DFT results

| crystal | method | remark | bond dissociation energy at 0 K [eV] |
|---|---|---|---|
| unimolecular gas-phase decomposition of ReO2(NH2) to ReO2 + NH2 | r²SCAN-D4//ωB97X-D3(BJ) | not checked against measurements | 4.58 |
| reaction SnF(OH)2(g) → Sn(OH)2(g) + F(g) | B2GP-PLYP-D3(BJ)//ωB97X-D3(BJ) | not checked against measurements | 2.78 |
| reaction MnOBr(g) → MnO(g) + Br(g) | B2GP-PLYP-D3(BJ)//ωB97X-D3(BJ) | not checked against measurements | 3.39 |
| gas-phase dissociation AlMe2(NH3) → AlMe2 + NH3 | r²SCAN-D4//ωB97X-D3(BJ) | not checked against measurements | 0.88 |